First-principles data

Crystal, Space group, Functional, Result
rhombohedral Ba2LaIr, R3m, r²SCAN, formation enthalpy -0.34 eV per atom
rhombohedral La3Rh7Cu2, R-3m, r²SCAN, stiffness coefficient c11 227 GPa; stiffness coefficient c12 133 GPa; stiffness coefficient c13 100 GPa; stiffness coefficient c33 236 GPa; stiffness coefficient c44 35.0 GPa; stiffness coefficient c14 16.0 GPa
cubic Ba4LaZr3O12, Im-3m, r²SCAN, Drude plasma energy ħΩ_p 2.03 eV; √⟨v_F²⟩ 3.66 ×10⁵ m/s; product of resistivity and mean free path 47.2 ×10⁻¹⁶ Ω m²; degree of transport spin polarisation -100 %
monoclinic Sm(IO3)3, P21/c, r²SCAN, number of electrons in occupied 5d states per Sm atom 1.2; barycentre of the filled part of the Sm 5d band referenced to the valence band edge Ev -3.18 eV; number of electrons in occupied 5p states per I atom 2.2; barycentre of the filled part of the I 5p band referenced to the valence band edge Ev -4.81 eV; number of electrons in occupied 2p states per O atom 4.9; barycentre of the filled part of the O 2p band referenced to the valence band edge Ev -2.04 eV
TlInF6, P-31c, HSE06, computed band gap 4.66 eV
tetragonal Ra2US6, P42/nmc, r²SCAN+rVV10 shifted to the HSE06 gap, no(589 nm) 2.58; refractive index nc at 589 nm 2.33
orthorhombic ZrCuGa, Imm2, r²SCAN, dNN(Cu–Ga) 2.42 Å; dNN(Zr–Cu) 2.85 Å; dNN(Zr–Ga) 2.88 Å
orthorhombic Sr(N3)2, Fddd, r²SCAN, number of electrons in occupied 2p states per N atom 3.3; barycentre of the filled part of the N 2p band referenced to the valence band edge Ev -4.17 eV